First-principles data

the WFe<sub>2</sub> Laves phase(21-30) surface was studied in r2SCAN, where its surface energy γ equals 3.0 J/m². The (100) surface of orthorhombic LaYO3 in Pnma was studied in r2SCAN, where its surface energy γ equals 1.1 J/m². The (112) surface of Li2HgSnTe4 in I-42m was studied in r2SCAN, where its surface energy γ equals 0.3 J/m². the NiCd<sub>3</sub>(101) surface in No. 136 (without spin polarization) was studied in r2SCAN, where its surface energy γ equals 0.9 J/m². Within r2SCAN, the Zn<sub>2</sub>GeS<sub>4</sub>(101) surface in No. 82 (remark: may be polar) is found to have a surface energy γ of 0.7 J/m². the orthorhombic YFeO<sub>3</sub>(121) surface in No. 62 was studied in r²SCAN+U, where its surface energy γ equals 1.3 J/m². the K<sub>3</sub>I<sub>2</sub>Br(10-12) surface in No. 164 was studied in r2SCAN, where its surface energy γ equals 0.1 J/m². Within r2SCAN, the (10-14) surface of SrZn(CO3)2 in R-3 is found to have a surface energy γ of 0.4 J/m². Within r2SCAN, the cubic antiperovskite Sr<sub>3</sub>AsN(100) surface (remark: may be polar) is found to have a surface energy γ of 0.8 J/m². Within r2SCAN, the LaCo<sub>2</sub>Ge<sub>2</sub>(116) surface in No. 139 is found to have a surface energy γ of 1.3 J/m². the TlUO<sub>3</sub>(310) surface in No. 221 was studied in r2SCAN, where its surface energy γ equals 0.9 J/m². Within r2SCAN, the CaIr<sub>2</sub>Ge<sub>2</sub>(105) surface in No. 139 is found to have a surface energy γ of 1.2 J/m².